Calculated properties

compound	symmetry	system	measured	functional	remark	result
Ti3NbSi8	Amm2	As substituting for Si (next to 2 Nb, 4 Si and 2 Ti), 3.12% As	-	PBEsol	-	electronic density of states near the Fermi level (within about 0.4 eV) 0.364 states/eV per atom
(11-20) ScYAlN3 surface	P3m1	9.5 Å film	-	LDA	-	average distance from each atom to its closest neighbor 2.030 Å; slab thickness between the outermost nuclei 8.529 Å; minimum distance between any two atoms 1.860 Å
(1 1 0) Fe2Co3Ga surface	P4/mmm	8.0 Å film	-	PBEsol	-	electronic density of states near the Fermi level (within about 0.2 eV) 0.617 states/eV per atom; maximum atom-resolved spin moment 2.821 Bohr magnetons
BiTeI	P63mc	Se substituting for I, 1 in 8	-	PBEsol+D3(BJ)	doubtful: the moment doesn't fit the electron count, so bands are partly filled on this k-mesh	total magnetization of the cell 0.810 Bohr magnetons; maximum atom-resolved spin moment 0.123 Bohr magnetons
Sn9Si7	Cm	-	-	r2SCAN	-	heat of formation 0.15 eV per atom
A15 Nb3Sn	Pm-3n	neutral Sn monovacancy (V_{Sn}), 32-atom cell	-	r2SCAN	doubtful: the average over energy may be far from the value at the Fermi level itself, and can even change the other way	electronic density of states near the Fermi level (within about 0.4 eV) 1.104 states/eV per atom
(1 0 0) LiSc surface	P4/nmm	9.6 Å film	-	BLYP	-	calculated VBM–CBM gap 0.00 eV
Hf3W3C5	Cm	neutral W antisite on the Hf site (W_{Hf}) (site 2 of 2), 33-atom cell, from the pure elements	-	PBE	doubtful: it includes the strain energy of another functional's geometry	E_form 2.42 eV
Al	I4/mmm	-	Al (fcc, Fm-3m): bulk modulus = 72.2 GPa (298 K)	r2SCAN	-	bulk elastic modulus 92 GPa
Heusler LuAu2In	-	Sc-on-Lu substitution (Sc_{Lu}), 25% Sc	-	PBE	-	electronic density of states near the Fermi level (within about 0.4 eV) 0.391 states/eV per atom
(0 1 0) W2Mo surface	Cmmm	19.1 Å film	-	MACE-MPA-0 (machine-learned potential)	-	surface energy γ 3.68 J m⁻²
SnGe3	R3m	-	-	PBE	-	cell volume per atom 27.0 Å^3/atom